First-principles data

With DFT-PBE, we obtain for Sn<sub>4</sub>CuAu<sub>3</sub> (P2/m) a formation enthalpy of -0.1 eV per atom. Calculations on Bi<sub>2</sub>GaTl (P4/mmm) with DFT-PBE yield a formation enthalpy of 0.1 eV per atom.